Compound, Space group, Functional, Result
Y12Co6Ag, Im-3, r2SCAN, minimum Co–Co interatomic distance 2.16 Å; nearest-neighbour bond length d(Y–Co) 2.70 Å; nearest-neighbour bond length d(Y–Ag) 3.48 Å
tetragonal Ba8P5Se, I-4, r2SCAN+rVV10, average volume per atom 33.1 Å³/atom
monoclinic NpMg2Li3S6, C2/m, r2SCAN, electron effective mass for density of states calculations 7.2 mₑ; N_c at 300 K 4.9e+20 cm⁻³; energy difference from the first conduction band to the next with the same spin 0.00 eV; hole effective mass 6.7 mₑ; m_h* (DOS) 6.2 mₑ; effective density of states for holes at T = 300 K 3.9e+20 cm⁻³
monoclinic Au2P3, C2/m, r2SCAN, second-order elastic constant C46 1.6 GPa